Simulation summary

[r²SCAN] Ta7Ni6 (R-3m): N(E) within ~0.4 eV of EF = 0.889 states/eV per atom
[rVV10] Ta₄Pt (I4/m, tetragonal): N(E) within ~0.4 eV of EF = 0.762 states/eV per atom